Simulation summary

## interstitial oxygen in amorphous Ga2O3, defect charge -1, three O–Ga bonds of 1.94, 2.10 and 2.21 Å
DFT (r2SCAN) results
remark: a learned potential made the glass
Bader charge on that O atom: -0.92 e

## gas-phase DEA pathway of Ru(CO)(PH3) with Ru(CO)⁻ as the ionic fragment and PH3 as the neutral fragment
CCSD(T)//ωB97X-D3(BJ) results
remark: not checked against measurements; a ground state's spin is unsure; spin-contaminated
thermodynamic energy threshold E_thr at 0 K: -0.05 eV

## diamond cubic Si, Be substitutional (Be_Si), overall spin moment 0 μB when the defect charge is 0, 1 μB when it is -1
hybrid DFT (HSE06) results
remark: the spin is unsure; depends on the cell's size; such energies were too low in their lab check
photon energy of vertical emission on electron capture at charge 0, if radiative: 1.03 eV
optical ionization energy (vertical) for electron detrapping from charge -1: 1.07 eV
vertical PL energy, valence band hole captured by the defect at q = -1: 0.06 eV
E_abs for hole photoemission to the valence band from q = 0 (vertical): 0.11 eV

## bond scission of adsorbed W(CO)5 that gives W(CO)4* and CO* on Si-terminated WSi2(112) with the tetragonal crystal structure
RPBE//rev-vdW-DF2 results
remark: this method puts whole depositions too far uphill
ΔEr (each adsorbed species calculated separately): -0.35 eV

## N2H4 on α-cristobalite SiO2(101) with 2.4 trimethylsiloxy and 2.4 OH groups per nm², non-dissociative adsorption, θ = 0.61 nm⁻²
RPBE-D3//r²SCAN+rVV10 results
remark: not checked against measurements; one of several forms of this termination
E_ads (negative for stable adsorption): -0.80 eV

## La-doped wurtzite Zn0.67Mg0.33O with La on 8.33% of cation sites and charge-compensating vacancies on 4.17% of cation sites, unstressed single-domain crystal, disorder represented by a single Zn26Mg16La4O48 quasirandom cell
r²SCAN+rVV10 results
remark: not checked against measurements
33 component of the piezoelectric stress tensor e: 1.50 C m⁻²
31 component of the piezoelectric stress tensor e: -0.67 C m⁻²
15 component of the piezoelectric stress tensor e: -0.87 C m⁻²
thin-film piezoelectric stress constant e31,f (clamped): -1.51 C m⁻²

## bare TiN(100), reaction RuCp2 → C10H9Ru* + H* (by C-H scission, with the H going to the surface's N; RuCp2 = bis(cyclopentadienyl)ruthenium) at a full inhibitor layer of ethanol (bound by EtOH → C2H5O* + ½ H2; 6.7 per nm²), less one molecule per cell,, 1.78 nm² cell
optB88-vdW//r²SCAN+rVV10 results
remark: not checked against measurements; a lower path may exist; its electronic state is in doubt
activation barrier relative to the adsorbed state: 2.59 eV

## clean W(110) surface, MoOCl4 adsorbed on a full inhibitor layer of aniline (bound by aniline → C6H6N* + ½ H2; 2.0 per nm²), less one molecule per cell,, 10 Pa gas pressure, 1.48 nm² cell
transition-state theory on r²SCAN+rVV10 results
remark: not checked against measurements; with estimated vibrations
log10(equilibrium coverage) of the molecularly adsorbed species at 400 °C, as a fraction of sites and with reactions neglected: 0.0

## a-In-Zn-O (cation ratio In:Zn = 1:3), Zn atom (bonded to 4 O and 1 H; to 4 O without the defect; 1.71 Å from the defect) at interstitial H (charge -1; as H on metal; nearest metals Zn at 1.7 Å, Zn at 1.7 Å, Zn at 2.6 Å, Zn at 2.6 Å and Zn at 2.7 Å)
HSE06 on r²SCAN geometries results
remark: such values missed their lab check; a learned potential made the glass; usually not the lowest form at this charge
electric quadrupole interaction constant C_Q(⁶⁷Zn): -21.9 MHz

## Si dangling bond (backed by two C and one N) with added H near the interface of nitrided SiO2 on 4H-SiC(11-20), 0.7 Å deep in the 4H-SiC, measured from interface 2
DFT (r2SCAN) results
remark: one site in one model; shallow levels aren't counted; a lower structure may be missing
energetically favoured defect charge q throughout the energy gap of 4H-SiC: 0.00 e

## aqueous conversion of [WO2(C3H3O4)2(H2O)] (distorted octahedral, singlet, ligand bound by 3 carboxyl O, protonated at carboxyl O ×2) to [WO2(C3H3O4)2] (octahedral, singlet, ligand bound by 4 carboxyl O, protonated at carboxyl O ×2), balanced by liquid water; ligand, in any protonation state: malonate
r²SCAN-D4/SMD//B3LYP-D4 with no outer waters results
remark: not checked against measurements
ΔG° at 25 °C: -11.0 kJ/mol

## m-HfO2, vacancy–F defect pair (V_O–F_O), charge 0, spin 1/2, on the O site with 4 Hf at a mean 2.20 Å and the O site with 3 Hf at a mean 2.08 Å, about C1 symmetry, nucleus: O with 4 Hf at 2.11 to 2.25 Å, 3.92 Å from the atom with the most spin
hybrid DFT (HSE06) results
site-projected net spin of p character (PAW sphere): 0.012 electrons

## a (100) superlattice of rutile TiO2 and SnO2, 2 and 1 cation planes in turn, stress-free, space group Pnn2, the ideal rutile cell's axes, single domain at 0 K and fixed strain
DFT-PBEsol results
remark: the same calculation in r2SCAN+rVV10 missed its lab check; the rutile cell can't hold a distortion that may lower it; functionals disagree on how polar it is; the cell is polar, so this may be a frozen ferroelectric's response; undoped rutile TiO2 comes out much too soft
Tr(ε_static)/3: 53.0
out-of-plane static dielectric constant: 31.2
static dielectric constant along a: 31.2
static dielectric constant along b: 41.2
static relative permittivity along the c axis: 86.6

## amorphous Al2O3 with 7.2 OH per nm², reaction O-H* + Ru(dmbd)(CO)3 → O-Ru(CO)3(dmbd·H)* (Ru(dmbd)(CO)3 = tricarbonyl(2,3-dimethylbutadiene)ruthenium), 1.11 nm² cell, gas at 10 Pa
transition-state theory on HSE06-D3(BJ)//r²SCAN+rVV10 results
remark: r2SCAN+rVV10 missed its lab check on sticking probabilities; a lower path may exist; one patch of a glass that a learned potential made; the slab has a lower form; with estimated vibrations
log10 of the forward rate constant from the adsorbed state (s⁻¹) at 250 °C: 0.3

## D019 Rh3Mo (P6_3/mmc)
r²SCAN + Boltzmann transport results
remark: this method missed its lab check
electrical resistivity due to phonon scattering at 373 K, current along a: 25.3 micro-ohm cm
phonon-limited electrical resistivity along c at 373 K: 24.8 micro-ohm cm
phonon-limited electrical resistivity at 373 K, averaged over directions: 25.1 micro-ohm cm

## atomic N adsorbed on fluorinated bixbyite Y2O3(111), with 3.1 bridging F per nm², coverage 0.52 per nm²
rev-vdW-DF2//r²SCAN+rVV10 results
remark: not checked against measurements; a bond of the surface opens
E_ads (negative for stable adsorption): -2.18 eV
adsorption energy with respect to 1/2 N2(g): 2.98 eV

## Si (Fd-3m) with Tl on 1.56% of the Si sites (7.7×10²⁰ cm⁻³), periodic array of neutral dopants, at the undoped r2SCAN lattice, site symmetry -43m
DFT (r2SCAN) results
remark: not checked against measurements
mean radius R1 of the first coordination shell of Tl: 2.532 Å
Tl offset from the regular lattice position: 0.00 Å
⟨dNN⟩ of the replaced atom in the pure host: 2.357 Å

## Y-doped layered hexagonal Al0.67Sc0.33N (8.33% of cation sites, layers held flat), epitaxial constraint: wurtzite-phase (0001), biaxial strain 0%, single quasirandom configuration, Al28Sc16Y4N48
DFT (LDA) results
remark: not checked against measurements
unit-cell edge length a: 3.310 Å
c: 4.485 Å

## F-transfer step from adsorbed RuF5 to the Ru(0001) surface, RuF5* → RuF4* + F*
rev-vdW-DF2 results
r(Ru···F) of the scissile bond in the transition structure: 2.68 Å
imaginary frequency of the transition state (magnitude, rigid slab): 129 cm^-1
net Bader charge on the adsorbate in the activated complex: -1.57 e
ΔE_ZPE‡ for the forward reaction: -0.03 eV

## an isolated pair of neutral H and Lu atoms, lowest electronic state found, spin-unrestricted
scalar-relativistic r²SCAN results
⟨S²⟩ at 0.7 Å: 0.00
⟨S²⟩ at 0.8 Å: 0.00
⟨S²⟩ at 0.9 Å: 0.00
⟨S²⟩ at 1 Å: 0.00
⟨S²⟩ at 1.1 Å: 0.00
⟨S²⟩ at 1.2 Å: 0.00

## gamma-MoC (P-6m2), cell and coordinates from the r²SCAN meta-GGA
hybrid DFT (HSE06) results
⟨vF⟩: 6.58 ×10⁵ m/s

## amorphous In-Ga-Zn-O (In:Ga:Zn = 5:1:6), Zn atom (bonded to 4 O at 1.90 to 2.06 Å) (the higher in coupling of 2 such), quenched structure 2, no defects
DFT (r2SCAN) results
remark: such values missed their lab check; a learned potential made the glass
electric quadrupole interaction constant C_Q(⁶⁷Zn): 21.3 MHz
electric field gradient asymmetry parameter: 0.59

## amorphous In-Ga-Zn-O (In:Ga:Zn = 10:1:1), O atom (bonded to 4 In; 3.99 Å from the defect) at interstitial H (charge -1; as H on metal; nearest metals In at 1.9 Å, In at 2.3 Å, In at 2.9 Å, Ga at 3.1 Å and Ga at 3.4 Å)
HSE06 on r²SCAN geometries results
remark: such values missed their lab check; a learned potential made the glass; usually not the lowest form at this charge
¹⁷O quadrupolar coupling constant C_Q: 1.22 MHz

## amorphous In-Ga-Zn oxide (In:Ga:Zn = 2:1:1), O atom (bonded to 3 In and 1 Ga; 3.65 Å from the defect) at an O vacancy (charge +2; the missing O was bonded to 3 In; nearest metals In at 2.2 Å, In at 2.5 Å, Ga at 2.7 Å, Zn at 2.7 Å and Zn at 2.8 Å)
DFT (r2SCAN) results
remark: not checked against measurements; a learned potential made the glass; includes a lasting rearrangement of the glass; without the cell's charged background, about 0.2 eV higher per unit of positive charge; with the core hole its sign may differ
initial-state O 1s core-level binding energy shift relative to the O average in the defect-free film: 0.80 eV
O 1s binding energy shift without final-state effects, relative to the same atom in the absence of the defect: 0.18 eV